Computed values

Hg2SiTe4 (I-42m) / TM (remark: doubtful: it includes the strain energy of another functional's geometry) / E_form -0.1 eV/atom